First-principles data

Formula, Space group, System, Theory, Result
Nb4Mo3Ru, Pmmm, biaxially strained by +1% in the (001) plane, PBEsol, electronic density of states near the Fermi level (within about 0.2 eV) 0.599 states/eV per atom; ΔE vs. the undeformed cell 3.560 meV per atom; average in-plane stress (tensile positive) 3.543 GPa
YScN2, C2, biaxially strained by -1% in the (010) plane, MACE-MPA-0+D3(BJ) (machine-learned potential), ΔE vs. the undeformed cell 3.544 meV per atom; average in-plane stress (tensile positive) -4.466 GPa